Simulation summary

Q: What does r2SCAN meta-GGA give for rhombohedral MnZrO3 in R-3, rhombohedral (using the MnTiO3 cell parameters)?
A: The largest spin moment on one atom is 4.380 μB.

Q: What does TPSS give for orthorhombic HfVTi2O8 in Cmmm, orthorhombic (using the HfNbTi2O8 cell parameters)?
A: The largest spin moment on one atom is 0.907 μB.

Task: estimate the r2SCAN+rVV10 result for a sheet of Fe2SbPSe6 (+6% equibiaxial in-plane strain).
Answer: largest spin moment on one atom 1.261 μB

Task: estimate the DFT-LDA result for cubic CdNi3O4 in Pm-3m, cubic (remark: doubtful).
Answer: largest spin moment on one atom 0.000 μB

Task: estimate the HSE06 hybrid DFT result for SrMnO3 in P63/mmc.
Answer: largest spin moment on one atom 2.960 μB
Experimentally, SrMnO3 (cubic, Pm-3m) has an ordered moment of 2.6 μB (for Mn, 77 K).

Task: estimate the r2SCAN+rVV10 result for SbFeO3 in R3c (remark: not the ground state).
Answer: largest spin moment on one atom 4.117 μB

Q: What does DFT (PBEsol) give for rhombohedral Mn2HfTiO6 in R3, rhombohedral (+0.5% (0001) biaxial strain)?
A: The largest spin moment on one atom is 4.518 μB.

Q: What does DFT (PBE) give for monoclinic Lu2V3Ge4 in P21/c, monoclinic?
A: The largest spin moment on one atom is 0.000 μB.

Task: estimate the PBE0 result for LuCrO3 in Pnma (at 9 GPa) (remark: not the ground state).
Answer: largest spin moment on one atom 2.382 μB
In the lab, LuCrO3 (Pnma) at ambient pressure shows an ordered moment of 2.51 μB (for Cr, 4.2 K).

Q: What does PBE+U give for orthorhombic Li2CoGe2O6 in Fdd2, orthorhombic?
A: The largest spin moment on one atom is 2.690 μB.

Task: estimate the DFT (PBE) result for LuCr5Al7 in Imm2.
Answer: largest spin moment on one atom 0.010 μB

Task: estimate the r2SCAN meta-GGA result for monoclinic Y5V2O12 in C2/m, monoclinic.
Answer: largest spin moment on one atom 0.530 μB